Computed values

- orthorhombic Al₃Pd₅ [#65]: DFT (r2SCAN) density of states within about 0.2 eV of the Fermi energy 0.332 states/eV per atom, Voigt–Reuss–Hill shear modulus 69.47 GPa, Hill-averaged Young's modulus 184.4 GPa, Poisson's ratio (Voigt–Reuss–Hill average) 0.327, longitudinal sound velocity vl (polycrystalline) 5.516 km/s, transverse wave speed cT in a polycrystalline solid 2.798 km/s